r2SCAN gives MgZrCu<sub>2</sub> [P6<sub>3</sub>/mmc, #194] a reflectance (450 nm) of 48 %, a reflectance (550 nm) of 48 %, a reflectance (633 nm) of 47 % and a reflectance (650 nm) of 47 %. r2SCAN gives BaCuPuS<sub>3</sub> [Cmcm, #63] an electron mass (along c) of 2.2 m_e, an electron mass (along a) of 4.6 m_e and an electron mass (along b) of 12 m_e. r2SCAN+rVV10 predicts that LiTlRuBr<sub>6</sub> [P312, #149] has a mean electron mass of 16.00 electron masses. r2SCAN predicts that Ti<sub>6</sub>SnBi [Pm-3, #200] has a log moment slope with log volume of 1.16 and a hydrostatic bulk modulus of 111 GPa. r2SCAN+rVV10 gives KInGa<sub>2</sub>I<sub>4</sub> [P2/m, #10] a nearest neighbours (Ga–I) of 3.29 Å, a nearest neighbours (In–I) of 3.45 Å and a nearest neighbours (K–I) of 3.45 Å. r2SCAN gives Ti<sub>2</sub>RhIr<sub>5</sub> [Pbam, #55] a volume of 14 Å³ per atom. r2SCAN+rVV10 gives RbAl<sub>2</sub>Br<sub>8</sub> [C2/m, #12] an interband ε2 (3 eV) of 0.02 and an interband ε2 (5 eV) of 0.10. r2SCAN+U+rVV10 predicts that FrCoCl<sub>3</sub> [P6<sub>3</sub>/mmc, #194] has a bulk modulus of 22 GPa.